Simulation summary

low-density amorphous InGaZnO$_{4}$ (4.75 g/cm³), O atom (bonded to 2 Ga and 1 Zn at 1.82 to 1.95 Å), defect-free, quenched sample 2
functional: r2SCAN with semicore states
remark: such values missed their lab check; a learned potential made the glass
¹⁷O quadrupolar coupling constant C_Q: 5.32 MHz